DFT results

* Ge3Si3N8 [R3]: MACE-MPA-0 (machine-learned potential) lowest ω_opt(Γ) (< 0 if imaginary) 168.0 1/cm
* SnPbSe2 [R-3m]: DFT-PBEsol lowest ω_opt(Γ) (< 0 if imaginary) 44.43 1/cm
* ZrHfGe2O8 [I-4m2], -3% equibiaxial strain in (001): DFT-PBEsol lowest ω_opt(Γ) (< 0 if imaginary) -33.63 1/cm, direction-averaged optical dielectric constant 4.418, long-wavelength index of refraction (isotropic average) 2.102, optical anisotropy Δn (n_e − n_o) 0.092
* SiSn [P-3m1]: PET-MAD-S 1.6 (machine-learned potential) lowest ω_opt(Γ) (< 0 if imaginary) 55.31 1/cm